Simulation summary

crystal & space group & case & theory & remark & isotropic hyperfine parameter a(⁶⁹Ga) [MHz] & anisotropic part (A∥ − a_iso)/2 of the ⁶⁹Ga hyperfine interaction [MHz] \\
\hline
gallium(III) nitride (GaN) & - & Mn-for-Ga substitution complexed with a B-for-Ga substitution (Mn_{Ga}–B_{Ga}), charge -1, spin 5/2, about C1 symmetry, nucleus: Ga with 4 N at 1.91 to 1.96 Å, 3.2 Å from the atom with the most spin & DD-PBE0 on HSE06 geometries & the isotropic part lacks core polarization & 8.51 & 0.61 \\
monoclinic zirconium oxide & No. 14 & Nb-for-Zr substitution complexed with a Ga-for-Zr substitution (Nb_{Zr}–Ga_{Zr}), charge -1, spin 1/2, about C1 symmetry, nucleus: Ga with 5 O at 1.93 to 2.09 Å, part of the defect, 3.15 Å from the atom with the most spin & r2SCAN on HSE06 geometries & the isotropic part lacks core polarization; in a test radical the isotropic part was over 25% off the all-electron value & 147 & 0.88 \\
gallium(III) phosphide (GaP) & - & P-on-Ga antisite defect (P_{Ga}), charge +1, spin 1/2, about C3v symmetry, nucleus: Ga with 4 P at 2.36 to 2.37 Å, 9.86 Å from the atom with the most spin, mean of 3 alike & PBEsol on HSE06 geometries & the isotropic part lacks core polarization & 23.5 & 0.85 \\
zinc-blende GaAs & F-43m & Ga on As's site next to N on As's site, charge -1, spin 1/2, about C1 symmetry, nucleus: Ga with 1 N at 2.07 Å, 1 Ga at 2.43 Å and 2 As at 2.56 to 2.59 Å, 2.43 Å from the atom with the most spin & r2SCAN on HSE06 geometries & the isotropic part lacks core polarization; in a test radical the isotropic part was over 25% off the all-electron value & 81.8 & 10.8 \\
β-gallia & No. 12 & Sn-for-Ga substitution complexed with a Li-for-Ga substitution (Sn_{Ga}–Li_{Ga}), charge 0, spin 1/2, on the Ga site with 6 O at a mean 2.00 Å and the Ga site with 6 O at a mean 2.00 Å, about C1 symmetry, nucleus: Ga with 4 O at 1.80 to 1.88 Å, 3.31 Å from the atom with the most spin & PBEsol on HSE06 geometries & the isotropic part lacks core polarization & -22.6 & 0.66 \\